AlN(0001), with three F for every four top Al atoms, after adsorbing 1.0 HF per nm², 1.00 nm² cell by r²SCAN+rVV10 (remark: a rebuilt layer, which a real surface needn't reach; from a provisional projection; the polar slab has an unscreened field) → ⟨ICOHP⟩_F–Al for added F bonded to 1 Al and 1 H -5.50 eV, mean F-Al bond order ICOBI for added F bonded to 1 Al and 1 H 0.41, mean F–H bond ICOHP for added F coordinated by 1 Al and 1 H atoms -6.26 eV, mean H–F bond order ICOBI for added F bonded to 1 Al and 1 H 0.44